Calculations on CaCuF4 [I4/mcm] with r2SCAN+U yield a bulk modulus K of 88 GPa.

Calculations on Li₃CuO₂ [P4₂/mcm] with r²SCAN yield a bulk modulus K of 91 GPa.

Calculations on MgNiAl₆V₈O₃₂ [R3] with r2SCAN+rVV10 yield a bulk modulus K of 52 GPa.

Calculations on alpha-bismuth tetratitanate with r2SCAN+rVV10 yield a bulk modulus K of 129 GPa.